Simulation summary

When the reaction O-GeH3* + H2O → O-GeH2(OH)* + H2 (co-reactant's ligand exchange; following O-H* + Ge2H6 → O-GeH3* + GeH4; the grafted Ge is bonded to one O of the surface; GeH3 = germyl) on α-cristobalite SiO2(101) with 4.9 single silanols per nm² (1.63 nm² cell) is calculated with transition-state theory on HSE06-D3(BJ)//r²SCAN+rVV10 (remark: r2SCAN+rVV10 missed its lab check on barriers), the common logarithm of the reaction rate in s⁻¹ per open site under 1 Torr of reactant gas at 100 °C is -15.2, the common logarithm of the reaction rate in s⁻¹ per open site under 1 Torr of reactant gas at 200 °C is -12.1, the common logarithm of the reaction rate in s⁻¹ per open site under 1 Torr of reactant gas at 300 °C is -10.0, the common logarithm of the reaction rate in s⁻¹ per open site under 1 Torr of reactant gas at 400 °C is -8.6, the base-10 logarithm of the forward reaction rate constant (s⁻¹) from the adsorbed complex at 100 °C is -13.1 and the base-10 logarithm of the forward reaction rate constant (s⁻¹) from the adsorbed complex at 200 °C is -8.2.